AgIn2Se3I (space group Cm) by hybrid DFT (HSE06) => calculated bandgap energy 1.36 eV
vacancy-ordered double perovskite potassium hexachlorotitanate by hybrid DFT (HSE06) => calculated bandgap energy 3.39 eV